Simulation summary

zircon-type EuCrO$_4$ | r2SCAN meta-GGA | magnetic moment: 1.17 μ_B/atom
CePtIn (P$\bar{6}$2m, #189) | r2SCAN meta-GGA | μ_Ce: 0.90 Bohr magnetons
TiNb$_2$Te$_4$Se$_2$ (R3m, #160) | r2SCAN+rVV10 | absolute value of the spin moment μ$_S$ at the Nb site (SOC included): 0.55 Bohr magnetons | net spin magnetisation including spin-orbit coupling: 1.53 μB per formula unit
LaCuSi$_2$ (Cmcm, #63) | r2SCAN meta-GGA | interband contribution to ε$_2$ at 0.5 eV: 58 | interband contribution to ε$_2$ at 0.75 eV: 47 | interband contribution to ε$_2$ at 1 eV: 31 | interband contribution to ε$_2$ at 1.25 eV: 26 | interband contribution to ε$_2$ at 1.5 eV: 27 | interband contribution to ε$_2$ at 2 eV: 20